* Ca2PdAu3Ga4 (C222), Cd_Au center (4-fold site), 1 out of 9: r2SCAN meta-GGA (remark: doubtful: two programs disagree under PBEsol) ⟨d_NN⟩ (dopant site, 4-fold coordination) 2.643 angstrom